Formula; Symmetry; Theory; Remark; Bulk modulus divided by modulus of rigidity; P-wave velocity V_P [km/s]; Transverse sound velocity [km/s]; Average acoustic velocity [km/s]; Debye temperature θ_D [K]; κ_L,min [W m-1 K-1]
cubic ZrNiPtIn; F-43m; DFT-r2SCAN; metallic, and in good metals electrons carry most of the heat; 4.52; 4.33; 1.79; 2.02; 235; 0.67
orthorhombic BaSrCuSi3; Fmmm; DFT-r2SCAN; metallic, and in good metals electrons carry most of the heat; 1.30; 5.44; 3.35; 3.70; 382; 0.81
tetragonal niobium monophosphide; I41md; DFT-r2SCAN; metallic, and in good metals electrons carry most of the heat; 1.67; 7.38; 4.26; 4.73; 559; 1.4
C8H18N3OP; P-1; r²SCAN+rVV10; -; 1.91; 3.88; 2.15; 2.40; 350; 1.1
monoclinic La6P5S; C2/m; r²SCAN+rVV10; metallic, and in good metals electrons carry most of the heat; 1.65; 5.29; 3.06; 3.40; 336; 0.70
Cu2SiS3; Imm2; DFT-r2SCAN; -; 2.32; 5.92; 3.10; 3.47; 398; 1.0
orthorhombic MgPd6In5; Cmmm; DFT-r2SCAN; metallic, and in good metals electrons carry most of the heat; 3.46; 4.24; 1.93; 2.18; 252; 0.68
La2Pd3ZnGa4; P-4m2; DFT-r2SCAN; metallic, and in good metals electrons carry most of the heat; 5.04; 4.00; 1.58; 1.80; 198; 0.55
LaCrC2; Amm2; DFT-r2SCAN; metallic, and in good metals electrons carry most of the heat; 2.00; 5.89; 3.23; 3.60; 436; 1.1
hexagonal SrIrGa2; P63/mmc; DFT-r2SCAN; metallic, and in good metals electrons carry most of the heat; 2.22; 3.94; 2.09; 2.34; 249; 0.58
VSiO3; C2/c; r²SCAN+U; -; 1.87; 7.96; 4.45; 4.95; 673; 2.0
MgSc2MoO6; P1; r²SCAN+U; -; 2.20; 7.92; 4.21; 4.71; 624; 1.8
orthorhombic Ag2MgF4; Cmmm; DFT-r2SCAN; -; 3.76; 4.05; 1.80; 2.03; 240; 0.68
tetragonal Ti5AlPb2; I4/mcm; DFT-r2SCAN; metallic, and in good metals electrons carry most of the heat; 1.68; 5.00; 2.88; 3.20; 359; 0.85
monoclinic Y3Au2Sn4; C2/m; DFT-r2SCAN; metallic, and in good metals electrons carry most of the heat; 2.31; 3.60; 1.88; 2.11; 213; 0.47
tetragonal Sc2InGa2; P4/mbm; DFT-r2SCAN; metallic, and in good metals electrons carry most of the heat; 1.54; 5.21; 3.07; 3.41; 375; 0.86
monoclinic V8Cr2Co; C2/m; DFT-r2SCAN; metallic, and in good metals electrons carry most of the heat; 3.44; 6.61; 3.02; 3.41; 438; 1.3
hexagonal PdCu6Au; P-6m2; DFT-r2SCAN; metallic, and in good metals electrons carry most of the heat; 3.33; 4.54; 2.10; 2.37; 302; 0.89
monoclinic BaPt(SO4)2; C2/m; DFT-r2SCAN; -; 2.31; 3.33; 1.75; 1.95; 231; 0.60
BaNp(PO4)2; C2/c; DFT-r2SCAN; -; 2.56; 4.46; 2.26; 2.54; 320; 0.90
tetragonal MgPt5Bi; P4/mmm; DFT-r2SCAN; metallic, and in good metals electrons carry most of the heat; 2.74; 3.94; 1.95; 2.19; 251; 0.64
tetragonal CrRh4; I4/m; DFT-r2SCAN; metallic, and in good metals electrons carry most of the heat; 1.67; 6.13; 3.54; 3.93; 490; 1.3
tetragonal Zr5Fe4Ru; P4/mmm; DFT-r2SCAN; metallic, and in good metals electrons carry most of the heat; 2.20; 5.34; 2.84; 3.17; 372; 0.95
triclinic Pb6B10O21; P-1; DFT-r2SCAN; -; 1.59; 3.62; 2.12; 2.35; 302; 0.81